Within RPBE on rescaled r2SCAN geometries, a bromine interstitial in Ta2N (P-31m) (most stable site, Br next to 6 Ta and 3 N, host Ta/N displaced off the lattice sites, Br taken from HBr with release of H2) (remark: not checked against measurements; the lowest interstitial has a host atom off its site, which may take a high barrier to reach; in the undisturbed crystal it would dissolve less, bind to vacancies more strongly and perhaps move faster; the small cell strains the interstitial, raising its energy) is found to have an energy of solution ΔE_sol (ZPE not included) of 8.33 eV and a ZPE-corrected solution energy (ZPE from r2SCAN) of 8.35 eV.